Simulation summary

Compound & Symmetry & System & Method & Remark & Formation energy [eV] \\
\hline
CsRbMgSn & Amm2 & neutral Mg-on-Sn antisite (site 1 of 2), 32-atom cell, from the pure elements & LDA & doubtful: it includes the strain energy of another functional's geometry & 1.78 \\